First-principles data

| Compound | Symmetry | System | Functional | Remark | Result |
|---|---|---|---|---|---|
| a-InZnO (In:Zn = 1:1) | - | O atom (bonded to 2 In and 2 Zn; 2.79 Å from the defect) at an O vacancy holding one H (charge -1; as H on metal; the missing O was bonded to 1 In and 2 Zn; nearest metals Zn at 1.8 Å, In at 2.4 Å, Zn at 2.4 Å, In at 3.4 Å and Zn at 3.7 Å) | DFT-r2SCAN | not checked against measurements; a learned potential made the glass; it may ionize in a larger cell; metals trap two of the electrons, and in HSE06 such forms are almost never as stable as charge +1; without the cell's charged background, about 0.2 eV higher per unit of positive charge; with the core hole its sign may differ | O 1s BE shift (initial state only) vs. mean O BE of the defect-free film 0.15 eV; O 1s binding energy shift in the initial-state approximation, relative to the same atom without the defect 0.07 eV |
| gaseous CuCl(C2H4) | - | name: chloro(ethylene)copper | binary-encounter-Bethe (BEB) theory on G0W0 levels//ωB97X-D3(BJ) | not checked against measurements | 70 eV total electron ionisation (EI) cross-section 11.5 Å²; 100 eV total electron ionisation (EI) cross-section 11.8 Å²; 200 eV total electron ionisation (EI) cross-section 10.2 Å²; 500 eV total electron ionisation (EI) cross-section 6.66 Å²; 1000 eV total electron ionisation (EI) cross-section 4.24 Å² |
| cobalt at the symmetric [1-10] tilt boundary Σ3 (112) of fcc iridium | - | taking the place of iridium atoms, 2.76 solute atoms per square nanometre | r2SCAN + Landauer transport | this method missed its lab check on pure metals' clean boundaries; the functionals differ widely on the added resistance; what a magnetic solute adds depends strongly on the functional; the functionals differ on the solute's moment; may not be converged | spin-up specific resistance 1.45 fΩ m²; spin-down specific resistance 1.31 fΩ m² |
| silicon-I | - | substitutional Te adjacent to substitutional Te, charge +1, spin 1/2, about C3v symmetry, nucleus: Si with 4 Si at 2.35 to 2.36 Å, 4.49 Å from the atom with the most spin, mean of 3 alike | PBEsol on HSE06 geometries | probably depends on the cell's size | Voronoi spin population of the atom 0.004 electrons |
| H interstitial near the amorphous HfO2/monolayer MoS2 interface | - | 0.4 Å inside 1L MoS2 from interface #2, 1 O neighbours at charge +1, 1 Hf neighbours at charge -1 | HSE06+D3(BJ) | one site in one model; a metastable level; this method missed its lab check | (0/-1) charge transition level above the VBM of monolayer MoS2 1.76 eV; thermodynamic (0/-1) charge-state transition level below the CB minimum of single-layer MoS2 0.36 eV; thermodynamic transition level ε(0/-1) relative to the valence band maximum of amorphous HfO2 2.67 eV; E_C − E_t (0/-1, a-HfO2) 2.88 eV |
| C | Fd-3m | Mg on C's site, neutral, 2 unpaired electrons | DFT-r2SCAN | rough, as its spin state depends on the k-points | d(Mg–C) to the closest C atom 1.83 Å; 2nd to 4th shortest Mg–C interatomic distance 1.86 Å |
| PH3 adsorbed on a clean 4H-SiC (11-20) slab | - | molecular adsorption, coverage 0.93 nm⁻² | rev-vdW-DF2//r2SCAN+rVV10 | the same calculation in r2SCAN+rVV10 missed its lab check; at best metastable, as a reacted form is lower in r2SCAN+rVV10 | adsorption energy E_ads (negative = exothermic) -1.28 eV |
| hafnon (hafnium silicate) | - | Pd-on-Si substitution, at the chemical-potential limit giving the lowest formation energy, Δμ(Pd) = -0.08 eV, Δμ(Si) = -7.1 eV (elemental references) | r2SCAN with HSE06 band edges | not converged with the cell's size; an unsure finite-size correction; not checked against measurements | formation energy E_f of the defect with charge -4 for a Fermi level at the top of the valence band 21.51 eV |
| AlN(10-10) with Al-NH2 and N-H surface groups, one on each top Al and N atom | - | reaction N-AlEt2* + NH2 → N-AlEt(NH2)* + Et (ligand's substitution by a radical; following N-H* + AlEt3 → N-AlEt2* + C2H6; the grafted Al is bonded to one N and one NH2 of the surface), 0.93 nm² supercell | r2SCAN+rVV10 | not checked against measurements | energy of the separated products relative to the separated reactants -1.62 eV |
| Ge(110), with one H on each top Ge atom | - | etch step (*Ge)(*GeH)GeF2 + HF(g) + H2O(g) → (*GeH)GeF3 + *GeH + H2O(g) (HF breaking the Ge-Ge back bond, with H2O as the proton's relay; once the site has reacted with 1 HF), 1.36 nm² cell | HSE06-D3(BJ)//r2SCAN+rVV10 | its k-points omit Γ, so the gap may be too wide | calculated E_g of the thin slab before reaction, surface states included 2.41 eV; energy of the highest occupied state of the initial slab, referenced to vacuum -5.42 eV; lowest unoccupied level of the slab relative to the vacuum level before reaction -3.01 eV |
| a-InGaO (In:Ga = 2:1) | - | In atom (bonded to 5 O and 1 H; to 6 O without the defect; 1.86 Å from the defect) at an O vacancy holding one H (charge +1; as H on metal; the missing O was bonded to 2 In and 2 Ga; nearest metals In at 1.9 Å, Ga at 2.0 Å, In at 2.1 Å, Ga at 2.9 Å and Ga at 3.6 Å) | DFT-r2SCAN | not checked against measurements; a learned potential made the glass; includes a lasting rearrangement of the glass; without the cell's charged background, about 0.2 eV higher per unit of positive charge; with the core hole its sign may differ | In 1s BE shift (initial state only) vs. mean In BE of the defect-free film 0.13 eV; In 1s binding energy shift in the initial-state approximation, relative to the same atom without the defect 0.23 eV |
| inward hopping of B atoms at the Ti5Si3(0001) surface with Si/Ti termination | - | B coverage 2.1 × 10¹⁴ cm⁻², on-surface → subsurface (to 2.15 Å depth), lowest-energy site for each | r2SCAN+rVV10 + harmonic transition-state theory on rescaled rev-vdW-DF2 geometries and vibrations | not checked against measurements; the slab may have a lower magnetic state | rate constant at 200 °C expressed as log₁₀(k/s⁻¹) 10.0; rate constant at 300 °C expressed as log₁₀(k/s⁻¹) 10.5; rate constant at 400 °C expressed as log₁₀(k/s⁻¹) 10.9 |